Calculated properties

Q: What does rev-vdW-DF2 give for H₂(ads) → 2 H(ads) on Ir(111) with 7.8 preadsorbed Cl atoms per nm² (1.03 nm² of surface per periodic cell) (remark: this method missed its lab check on clean surfaces' barriers; the search may have missed a lower arrangement of the layer; no saddle was found on the path)?
A: The energy of the proposed path's top above the adsorbed reactant is 0.15 eV, the energy of the proposed path's top above the separately adsorbed products is 0.27 eV and the energy of the proposed path's top relative to the gas-phase reactant is -0.06 eV.

Q: What does optB88-vdW//rev-vdW-DF2 give for the reaction Zr(N(CH3)2)3(Cp)* → Zr(CH3NCH2)(N(CH3)2)2(Cp)* + H* on Si-terminated ZrSi2(021) (axes c < a < b) (remark: the same calculation in rev-vdW-DF2 missed its lab check; no saddle was found on the path)?
A: The energy of the proposed path's top above the adsorbed reactant is 0.89 eV and the energy of the proposed path's top relative to the gas-phase reactant is -0.61 eV.

Task: estimate the RPBE//rev-vdW-DF2 result for the elementary step MoCl₅* → MoCl₄* + Cl* on Si-covered Mo(110) with 10.7 preadsorbed Si atoms per nm² (1.12 nm² of surface per periodic cell) (remark: an adsorbed state may be short-lived; it may split as it lands; no saddle, as the path falls straight to the products).
Answer: energy of the proposed path's top above the adsorbed reactant 0.35 eV

Q: What does optB88-vdW//rev-vdW-DF2 give for the reaction Ni(iPr-amd)2* → Ni(iPr-amd)* + iPr-amd* on Ni/Si-terminated NiSi(111) (iPr-amd: N,N'-diisopropylacetamidinate) (remark: the same calculation in rev-vdW-DF2 missed its lab check; the surface itself rearranges; no saddle was found on the path)?
A: The energy of the proposed path's top above the adsorbed reactant is 0.75 eV and the energy of the proposed path's top relative to the gas-phase reactant is -3.05 eV.

Task: estimate the optB88-vdW//rev-vdW-DF2 result for the splitting of surface-bound MoO₂Br₂ into adsorbed MoOBr₂ and one oxygen adatom on the silicon-terminated (110) face of Mo₃Si precovered with 7.4 bromine atoms per square nanometer (1.35 nm² of surface per periodic cell) (remark: the same calculation in rev-vdW-DF2 missed its lab check on clean surfaces' barriers; the layer rearranges into a higher form than its reference, and a lower one may exist; no saddle, and the path may rise further).
Answer: energy of the proposed path's top above the adsorbed reactant 0.87 eV

Task: estimate the r2SCAN+rVV10//rev-vdW-DF2 result for the reaction SiH3Cl* → SiH3* + Cl* on Si-terminated TaSi2(10-12) precovered with 7.9 CH3O per nm² (1.53 nm² cell) (remark: the same calculation in rev-vdW-DF2 missed its lab check on clean surfaces' barriers; the surface itself rearranges; an adsorbed state may be short-lived; it may split as it lands; the layer has a lower arrangement that the search missed; the search may have missed a lower arrangement of the layer; may include a further rebuilding of the surface; no saddle, and the path may rise further).
Answer: energy of the proposed path's top above the adsorbed reactant 0.51 eV

Task: estimate the r2SCAN+rVV10//rev-vdW-DF2 result for the reaction cyclo[CH(SiI)CHCHCHCH]* → cyclo[CH(Si)CHCHCHCH]* + I* on Si/Ti-terminated Ti5Si3(0001) (remark: the same calculation in rev-vdW-DF2 missed its lab check; run without spin, with rev-vdW-DF2's change with spin added; the program warned about an electronic state; no saddle, as the path falls straight to the products; the top lies below the separated reactants or products).
Answer: energy of the proposed path's top above the adsorbed reactant -0.07 eV

Task: estimate the rev-vdW-DF2 result for the reaction BH2F* → BHF* + H* on Rh(100) (remark: this method missed its lab check; no saddle, as the path falls straight to the products; further bonds break past the saddle).
Answer: energy of the proposed path's top above the adsorbed reactant 0.00 eV and energy of the proposed path's top relative to the gas-phase reactant -0.10 eV

Task: estimate the r2SCAN+rVV10//rev-vdW-DF2 result for the splitting of surface-bound Si₃H₈ into adsorbed SiH₃SiH₂SiH₂ and one hydrogen adatom on the silicon-terminated (101̄2) face of NbSi₂ precovered with 5.2 iodine atoms per square nanometer (1.53 nm² of surface per periodic cell) (remark: the same calculation in rev-vdW-DF2 missed its lab check on clean surfaces' barriers; an adsorbed state may be short-lived; the surface itself rearranges; the layer rearranges into a higher form than its reference, and a lower one may exist; no saddle, as the path falls straight to the products).
Answer: energy of the proposed path's top above the adsorbed reactant 0.06 eV

Q: What does RPBE//rev-vdW-DF2 give for the fragmentation of surface-bound Mo(C₆H₆)₂(NH₃) into surface-bound Mo(C₆H₆)₂ and NH₃ on the (001) face of beta-Mo₂N terminated by molybdenum and nitrogen (remark: an adsorbate's ring lies on the surface, and has nearly left its metal; no saddle, as the path falls straight to the products; the top lies below the separated reactants or products)?
A: The energy of the proposed path's top above the adsorbed reactant is 0.87 eV.

Q: What does optB88-vdW//rev-vdW-DF2 give for Al(iPr-amd)(C₂H₅)₂(ads) → Al(C₂H₅)₂(ads) + iPr-amd(ads) on Ni₂Al₃(101̄1) with Al termination (iPr-amd: N,N'-diisopropylacetamidinate) (remark: the same calculation in rev-vdW-DF2 missed its lab check; no saddle was found on the path)?
A: The energy of the proposed path's top above the adsorbed reactant is 0.77 eV and the energy of the proposed path's top relative to the gas-phase reactant is -1.16 eV.

Task: estimate the rev-vdW-DF2 result for the reaction Ti(N(CH3)2)2(Cp)* → Ti(N(CH3)2)(Cp)* + N(CH3)2* on Si/Ti-terminated C54-TiSi2(131) (axes a < b < c) (remark: this method missed its lab check; no saddle was found on the path).
Answer: energy of the proposed path's top above the adsorbed reactant 0.13 eV